Computed values

HISS run on La3S4 (space group I-43d), substitutional Br impurity at the S site (Br_S), 1 in 16 (remark: doubtful: the average over energy may be far from the value at the Fermi level itself, and can even change the other way) finished: density of states within about 0.4 eV of the Fermi level = 0.500 states/eV per atom
DFT-PBEsol run on SrNi4O8 (space group R-3m), substitutional Pt impurity at the Ni site (Pt_Ni) (site 1 of 2), 1 in 8 finished: density of states within about 0.4 eV of the Fermi level = 0.492 states/eV per atom, spin polarisation near the Fermi level = 54.90 %, net spin moment of the cell = 3.917 μB, largest spin moment on one atom = 1.148 μB
DFT (LDA) run on CoPt4Ni3Si8 (space group Pm), neutral missing Pt atom (v_Pt) (site 1 of 4), 32-atom cell finished: density of states within about 0.4 eV of the Fermi level = 0.277 states/eV per atom
DFT (LDA) run on Y3Fe4Si4 (space group I-42m) finished: density of states within about 0.4 eV of the Fermi level = 0.868 states/eV per atom
DFT (r2SCAN) run on Nb2MoAlC2 (space group P3m1), neutral Al vacancy (next to 6 Al, 3 Mo and 3 Nb), 48-atom cell finished: density of states within about 0.4 eV of the Fermi level = 0.403 states/eV per atom
hybrid DFT (HSE06) run on HfRh2Ga (space group P4/mmm) finished: density of states within about 0.4 eV of the Fermi level = 0.328 states/eV per atom
DFT-PBEsol run on La2Rh3AuGa4 (space group P-4m2) finished: density of states within about 0.4 eV of the Fermi level = 0.714 states/eV per atom
r2SCAN+D3(BJ)-ATM run on Zr2AuAl2 (space group C2/m) finished: density of states within about 0.4 eV of the Fermi level = 0.560 states/eV per atom
DFT-PBEsol run on ordered Hf0.5Zr0.25Ti0.25N (space group P4/mmm), substitutional Nb impurity at the Zr site (Nb_Zr), 1 in 4 finished: density of states within about 0.4 eV of the Fermi level = 0.364 states/eV per atom
hybrid DFT (HSE06) run on TaWSe3Te (space group P-6m2), neutral missing Se atom (v_Se) (site 3 of 3), 36-atom cell finished: density of states within about 0.4 eV of the Fermi level = 0.323 states/eV per atom
hybrid DFT (HSE06) run on TaSi2 (space group P3112), Ir substituting for Si, 1 in 18 finished: density of states within about 0.4 eV of the Fermi level = 0.285 states/eV per atom
DFT-PBEsol run on Co2Ni3Si10 (space group I4/mmm), substitutional Al impurity at the Si site (Al_Si) (site 3 of 3), 2.5% Al finished: density of states within about 0.4 eV of the Fermi level = 0.182 states/eV per atom
hybrid DFT (HSE06) run on body-centered cubic V, substitutional Co impurity (Co_V), 6.25% Co finished: density of states within about 0.4 eV of the Fermi level = 1.065 states/eV per atom
rev-vdW-DF2 run on IrGa4Al (space group I4/mcm), substitutional Ag impurity at the Ir site (Ag_Ir), 12.5% Ag finished: density of states within about 0.4 eV of the Fermi level = 0.332 states/eV per atom
DFT (r2SCAN) run on antiperovskite La3InO (space group Pm-3m), neutral missing O atom (v_O), 40-atom cell finished: density of states within about 0.4 eV of the Fermi level = 0.735 states/eV per atom
DFT-PBEsol run on Pd6MgIn (space group Cmmm) finished: density of states within about 0.4 eV of the Fermi level = 0.759 states/eV per atom, shear modulus (Hill average) = 49.35 GPa, Young's modulus (Hill average) = 134.4 GPa, highest zone-centre vibration of the computed cell = 265.5 cm⁻¹, energy of mixing from Pd3In and Pd3Mg in the I4/mmm structure = 3.844 meV/atom, Poisson's ratio (Hill average) = 0.362